{"compound": "non-crystalline Al₂O₃ with 7.2 surface OH groups per square nanometer", "system": "MoCl5 adsorbed on a full inhibitor layer of iodoethane (bound by EtI + H* → C2H5* + HI; 4.5 per nm²), less one molecule per cell,, 1.11 nm² cell", "method": "transition-state theory on HSE06-D3(BJ)//r²SCAN+rVV10", "remark": "not checked against measurements; a better pose may have been missed; one patch of a glass that a learned potential made; the slab has a lower form; with estimated vibrations", "activation energy of non-dissociative desorption at 400 °C (Arrhenius) [eV]": 0.69, "base-10 logarithm of the rate constant for desorption of the intact molecule in s⁻¹ at 250 °C": 9.9, "base-10 logarithm of the rate constant for desorption of the intact molecule in s⁻¹ at 400 °C": 11.4, "base-10 logarithm of the rate constant for desorption of the intact molecule in s⁻¹ at 550 °C": 12.3}
{"compound": "non-crystalline SiO₂ with 4.1 surface OH groups per square nanometer", "system": "benzoic acid adsorbed, 1.45 nm² cell", "method": "transition-state theory on ωB97M-V//r²SCAN+rVV10", "remark": "not checked against measurements; one patch of a glass that a learned potential made; the slab has a lower form", "activation energy of non-dissociative desorption at 250 °C (Arrhenius) [eV]": 1.32, "base-10 logarithm of the rate constant for desorption of the intact molecule in s⁻¹ at 150 °C": 3.5, "base-10 logarithm of the rate constant for desorption of the intact molecule in s⁻¹ at 250 °C": 6.5, "base-10 logarithm of the rate constant for desorption of the intact molecule in s⁻¹ at 350 °C": 8.5, "base-10 logarithm of the rate constant for desorption of the intact molecule in s⁻¹ at 450 °C": 10.0}